With G0W0@ωB97X-D3(BJ)//ωB97X-D3(BJ), we obtain for gaseous GeF4(NHMe2) (name: (dimethylamine)tetrafluorogermanium) a binding energy of occupied level 13 counted down from the HOMO, degenerate levels counted once of 17.8 eV, a binding energy of occupied level 14 counted down from the HOMO, degenerate levels counted once of 18.6 eV and a binding energy of occupied level 15 counted down from the HOMO, degenerate levels counted once of 19.9 eV.
With ωB97M-V//r2SCAN+rVV10 with a CCSD(T) cluster correction, we obtain for the reaction O-H* + O-SnCl3* → (O)2SnCl2* + HCl (later ligand exchange; following O-H* + SnCl4 → O-SnCl3* + HCl; the grafted Sn is bonded to one O and one OH of the surface) on non-crystalline SiO2 with 4.1 surface OH per nm² (1.45 nm² supercell) (remark: r2SCAN+rVV10 missed its lab check on barriers; one patch of a glass that a learned potential made) an activation barrier of 1.01 eV, a reverse barrier from the adsorbed products of 0.53 eV and a maximum uphill energy along the full pathway through desorption, from any state to any later one of 1.01 eV.
With ωB97M-V/SMD//B3LYP-D4 with no outer waters, we obtain for [Sc(C6H6O7)(H2O)4]+ (solvent: water) (distorted pentagonal bipyramidal, singlet, ligand bound by 1 alcohol OH and 2 carboxyl O, protonated at carboxyl O and coordinated alcohol O; ligand, in any protonation state: citrate) an E_HOMO of -10.170 eV, an E(LUMO) (may correspond to a diffuse state) of 0.435 eV, a solvation energy ΔE_solv in implicit solvent of -487.9 kJ/mol and a dipole moment about the center of mass of 24.12 D.
With PBEsol + Landauer transport, we obtain for Mn at the symmetric tilt GB in hcp Ru with boundary plane (20-21) and tilt axis [1-210] (substituted for Ru, areal solute concentration 4.18 atoms/nm²) (remark: the same calculation in r2SCAN missed its lab check on pure metals' clean boundaries; what a magnetic solute adds depends strongly on the functional; may not be converged) a solute-induced increase in specific grain boundary resistance of 0.136 fΩ m², a RA product of 0.608 fΩ m², a mean electron reflectance of 47.6 % and an area-normalized Landauer conductance of 0.7826 ×10¹⁵ S/m².
Calculations on the ligand transfer F* + SiF3Cl → Cl* + SiF4, which hands Cl to a top Zn atom (originally bonded to 4 F and 1 O) on fluorine-passivated wurtzite ZnO(10-10) with 11.9 fluorine atoms per nm² (1.34 nm² supercell) with rev-vdW-DF2//r2SCAN+rVV10 (remark: not checked against measurements; other bonds change too; the product has a lower form; the surface is metastable, as it has a lower form) yield an energy of the separated products relative to the separated reactants of -0.24 eV and a product desorption energy of 0.36 eV.
Calculations on interstitial Si near the interface of SiO2 on Si(001) (model 3) (interface 1, 4.2 Å into a-SiO2, charge +2: bonded to 4 O, charge 0: bonded to 3 O + 1 Si) with HISS (remark: one site in one model; the defect moves or rebonds away from this site; the same calculation in HSE06 missed its lab check) yield a defect effective U parameter centered on charge state +1 of 0.90 eV.
With r2SCAN, we obtain for Sc_Si in orthorhombic TiSi2 (Fddd, No. 70) (remark: not checked against measurements) a Sc impurity formation energy, referenced to bulk Sc and bulk Si of 1.11 eV.
With HSE06, we obtain for carbon on the oxygen site near the interface of a-Al2O3 on a-InGaZn4O7 (distance from interface 1 into the amorphous InGaZn4O7: 1.9 Å) (remark: one site in one model; the glass itself may hold the carrier; includes a wider rearrangement of the stack; an unsure charge correction; this method missed its lab check) a Fermi level above the amorphous InGaZn4O7 VBM at which charge states +6 and -2 have equal formation energy of 2.45 eV.